DFT results

[DFT (r2SCAN)] Zr3Co39Ga38 (space group P4/m): mean atomic volume = 12.1 A^3/atom
[r²SCAN, against HSE06's band edges] YAP (YAlO3), H interstitial (H_{i}): donor level below the CBM = 2.72 eV, acceptor charge transition level referenced to the VBM = 4.64 eV, depth ΔE of the deepest defect level from the closer of Ec and Ev = 2.72 eV, E_f(H_i⁺) at the VBM referenced to H2(g) = -1.19 eV